First-principles data

A Ga atom (bonded to 5 O at 1.86 to 2.04 Å) in non-crystalline InGaZnO4 formed by cooling at 3 kelvin per picosecond (non-defective cell, melt-quench realization 7) was studied in HSE06 on r²SCAN geometries (remark: such values missed their lab check; a learned potential made the glass), where its ⁷¹Ga quadrupole coupling constant (C_Q) equals -13.7 MHz.